Computed values

Rh$_{4}$SiP (#166) was studied in HSE06, where its softest optical mode frequency at q = 0 (negative if unstable) equals 151.0 cm-1. ScAu$_{2}$Ga (#225) was studied in r2SCAN+SOC, where its near-Fermi-level density of states (DOS, window half-width ≈ 0.2 eV) equals 0.402 states/eV per atom and its mean carrier speed at the Fermi energy equals 7.763 10⁵ m/s.